antiparallel bilayer of Bi2Se3 in AbCaB CbAcB stacking, bottom-up stacking notation, uppercase anions by optB86b-vdW (remark: not checked against measurements) → valence-band maximum (VBM) vs. vacuum above the slab -5.756 eV, conduction band minimum relative to the top vacuum level -5.177 eV
clean (100) surface of TiC, etch step CF4(g) → CF3 (near the surface, with no covalent bond to it) + F (on 1 Ti) (CF4 breaking its C-F bond), 1.21 nm² surface cell by rev-vdW-DF2//r2SCAN+rVV10 (remark: not checked against measurements) → adsorption energy of the reactant in the initial state, negative when bound -0.18 eV, reaction energy relative to the separated reactants 1.14 eV, energy change for the same dissociation on going from isolated reactants to the most stable product identified (whose bonding need not match the equation) 0.36 eV